harmonic transition-state theory on r²SCAN+rVV10//rev-vdW-DF2 predicts that the dissociation of Mo(PF3)4* into Mo(PF3)3* and PF3* on Mo/N-terminated β-Mo2N(001) (remark: the same calculation in rev-vdW-DF2 missed its lab check on barriers) has a log10 of the forward rate coefficient in s⁻¹ at 200 °C of 12.3, a log10 of the forward rate coefficient in s⁻¹ at 300 °C of 12.4, a log10 of the forward rate coefficient in s⁻¹ at 400 °C of 12.5 and a log10 of the reverse reaction rate per site in s⁻¹ at unit coverages and 300 °C of 11.2. r²SCAN+rVV10 gives a C atom (in C2CoNO3; bonded to O and Co; one of 2 alike) of the adsorbed product of the step Co(CO)3(NO) → Co(CO)2(NO)* + CO on hydroxylated monoclinic HfO2(-111), with 2.3 terminal OH and 2.3 bridging OH per nm² (coverage 0.76 per nm²) (remark: the product may have lower forms) a d(C–O) of 1.15 Å, a d(C–Co) of 1.78 Å and a vertical distance above the highest heavy atom of the adsorbate-free surface of 1.2 Å. r2SCAN predicts that S on O's site in α-quartz SiO2 (P3221) (charge +1, C1 symmetry, atom: the defect's S, with 2 Si as neighbours) has a Si-S-Si angle of 113 °. RPBE//rev-vdW-DF2 predicts that adsorbed CH2CH(CH2)O on Ir(100) (remark: the same calculation in rev-vdW-DF2 missed its lab check) has an energy of formation from CH4(g), H2O(g) and H2(g) of 3.46 eV. HSE06 on r²SCAN geometries gives an O atom (bonded to 3 In; 1.93 Å from the defect) at an O vacancy holding two H (charge +2; as one H on metal and a hydroxyl; the missing O was bonded to 3 In and 1 Ga; nearest metals Ga at 1.8 Å, In at 2.2 Å, In at 2.5 Å, In at 2.8 Å and In at 3.6 Å) in In-Ga-Zn oxide (amorphous, 10:1:1 metal atomic ratio) (remark: such values missed their lab check; a learned potential made the glass; includes a lasting rearrangement of the glass; the sign means little, as η is near 1) a C_Q (e²qQ/h) of ¹⁷O of -4.70 MHz. transition-state theory on RPBE gives a single V adatom on Fe(100) (remark: the same calculation in r2SCAN+rVV10 missed its lab check on barriers; a lower route may have been missed; functionals disagree on its spin) a rate constant k_hop(25 °C) per path, easiest direction of 1e+06 s⁻¹, a rate constant k_hop(100 °C) per path, easiest direction of 2e+07 s⁻¹, a rate constant k_hop(250 °C) per path, easiest direction of 5.9e+08 s⁻¹ and a rate constant k_hop(400 °C) per path, easiest direction of 3.9e+09 s⁻¹. HSE06 on r²SCAN geometries predicts that a Zn atom (bonded to 4 O; 2.21 Å from the defect) at an O vacancy (charge +2; the missing O was bonded to 2 Ga and 2 Zn; nearest metals Ga at 2.1 Å, Zn at 2.2 Å, Ga at 2.4 Å, Ga at 3.5 Å and Zn at 3.5 Å) in amorphous oxide of Ga and Zn in the atomic ratio 2:1 (remark: such values missed their lab check; a learned potential made the glass; includes a lasting rearrangement of the glass) has an electric quadrupole interaction constant C_Q(⁶⁷Zn) of 30.1 MHz. r2SCAN predicts that an In atom (bonded to 5 O; 3.69 Å from the defect) at an O vacancy holding one H (charge -1; as H on metal; the missing O was bonded to 2 In and 2 Ga; nearest metals In at 1.8 Å, Ga at 2.0 Å, In at 2.1 Å, Ga at 2.5 Å and Ga at 3.7 Å) in amorphous oxide of In and Ga in the atomic ratio 1:2 (remark: such values missed their lab check, which had only other elements; a learned potential made the glass; metals trap two of the electrons, and in HSE06 such forms are almost never as stable as charge +1) has a ¹¹⁵In NMR quadrupolar coupling parameter C_Q of 178 MHz and an electric field gradient asymmetry parameter of 0.59.